First-principles data

formula & symmetry & system & functional & remark & result \\
\hline
α-Al2O3 & R-3c & F on O's site next to Hf on Al's site, charge -1, spin 1/2, about C1 symmetry, nucleus: O with 3 Al at 1.82 to 1.99 Å and 1 Hf at 2.12 Å, 2.12 Å from the atom with the most spin & r2SCAN on HSE06 geometries & - & ¹⁷O NQCC 2.69 MHz; net unpaired spin inside the atomic Voronoi polyhedron 0.056 electrons \\
monoclinic hafnium dioxide & P21/c & interstitial iridium (Ir_i), charge 0, spin 1/2, about C1 symmetry, nucleus: O with 1 Ir at 2.07 Å and 3 Hf at 2.15 to 2.20 Å, 2.07 Å from the atom with the most spin & r2SCAN on HSE06 geometries & this charge is never the stable one & ¹⁷O NQCC -4.84 MHz; net unpaired spin inside the atomic Voronoi polyhedron 0.007 electrons \\
rutile germanium oxide & - & iron at the germanium position (FeGe), charge 0, spin 1, about D2h symmetry, nucleus: O with 3 Ge at 1.87 to 1.91 Å, 3.35 Å from the atom with the most spin, mean of 4 alike & r2SCAN on HSE06 geometries & - & ¹⁷O NQCC 7.89 MHz; net unpaired spin inside the atomic Voronoi polyhedron 0.001 electrons \\
monoclinic zirconium oxide & P21/c & yttrium-magnesium pair (YZr–MgZr), charge 0, spin 1/2, about C1 symmetry, nucleus: O with 1 O at 1.32 Å, 1 Mg at 2.30 Å and 1 Zr at 2.32 Å, with the most spin & DFT-HSE06 & the sign means little, as η is near 1 & ¹⁷O NQCC 15.3 MHz; nuclear quadrupole coupling asymmetry η 0.93 \\